Simulation summary

| crystal | symmetry | case | theory | remark | lowest-lying phonon scattering resonance frequency, phase-shift derived, sharp or broad [THz] |
|---|---|---|---|---|---|
| rock-salt MgO | - | Al_{Mg} defect, in the q = +1 charge state | PBEsol (partly with r²SCAN force constants) + T-matrix | not checked against measurements; the defect's scattering is probably a little low; a charged defect's resonance can depend on the cell's size | 9.8 |
| 4H-SiC | P63mc | Au on Si's site, 4H polytype, hexagonal (h) Si site, neutral, 3 unpaired electrons | PBEsol (partly with r²SCAN force constants) + T-matrix | not checked against measurements; leaves out scattering by the defect's spin or reorientation; from a small supercell, whose images affect the defect strongly | 2.8 |
| ZnInGaO4 | No. 160 | As_{Zn} defect, ordered approximant, net defect charge +3 e | PBEsol (partly with r²SCAN force constants) + T-matrix | not checked against measurements; the defect's scattering is probably a little low; a charged defect's resonance can depend on the cell's size; the real, disordered material conducts heat much less well | 2.3 |